First-principles data

Calculations on orthorhombic MoWAl (space group Cmcm) with DFT-r2SCAN yield a near-Fermi-level density of states (DOS, window half-width ≈ 0.2 eV) of 0.512 states/eV per atom, a direction-averaged ωp of 5.626 eV and a direction-averaged ρλ of 10.31 10⁻¹⁶ Ω m².
Calculations on orthorhombic In2GaSb3 (space group Cmc21) with DFT-PBEsol yield an elastic Debye temperature θD of 207.7 K.